Computed values

[rev-vdW-DF2] SiHCl₂(ads) on TiSi₂(111) (C54 phase, Si-terminated, precovered with C₆H₆ at 1.7 × 10¹⁴ cm⁻²), slab area 1.82 × 10⁻¹⁴ cm² per cell (remark: this method missed its lab check on clean surfaces; the clean surface's cell may differ in width): adsorption energy difference from the bare surface (positive if weaker) = -0.26 eV
[ωB97M-V//ωB97X-D3(BJ)] gas-phase reaction Ru(EtCp)(dmpd) + Si(NH2)4 → Ru(dmpd)(NH2) + Si(NH2)3(cyclo[C(CH2CH3)CHCHCHCH]), second reactant: a molecular model of an amino group; surface modeled: silicon nitride; dmpd: 2,4-dimethylpentadienyl (remark: not checked against measurements): ΔH of reaction at 298 K = 312.5 kJ mol⁻¹, Gibbs free energy of the products relative to the reactants at 100 °C and 1 bar = 292.1 kJ mol⁻¹, Gibbs free energy of the products relative to the reactants at 200 °C and 1 bar = 287.2 kJ mol⁻¹, Gibbs free energy of the products relative to the reactants at 300 °C and 1 bar = 282.3 kJ mol⁻¹, Gibbs free energy of the products relative to the reactants at 400 °C and 1 bar = 277.6 kJ mol⁻¹
[r2SCAN+rVV10] a free-standing (10-10) film of 12 cation layers cut from α (corundum, R-3c) Al2O3, indexed on a 4.8 × 4.8 × 13.0 Å cell, with 2 × (3 O replaced by 2 N) on each face per 62 Å² cell (remark: not checked against measurements): surface stress σs parallel to the 4.75 Å side of the cell (+ tensile, − compressive) = -1.60 N/m, surface stress component perpendicular to the 4.75 Å axis (positive in tension) = 0.55 N/m, magnitude of the surface shear stress along the 4.75 Å cell edge = 0.00 N/m
[LAK on r2SCAN geometries] amorphous In-Ga-Zn oxide (In:Ga:Zn = 2:3:1), O atom (neighbours Ga at 1.86 Å (which has 3 O), Ga at 1.87 Å (4 O), In at 2.18 Å (5 O); 2.92 Å from the defect) at an O vacancy with one H 2.3 Å away (charge 0; as H on metal; the missing O was bonded to 2 Ga and 1 Zn; the metals nearest to the vacant site are Ga at 1.6 Å, Zn at 2.6 Å, Ga at 2.9 Å, Zn at 3.4 Å and Ga at 3.4 Å) (remark: a learned potential made the glass; this form is never the stable one in HSE06): local s spin magnetization inside the PAW sphere = 0.009 electrons, p spin population ρp inside the atom's PAW sphere = 0.058 electrons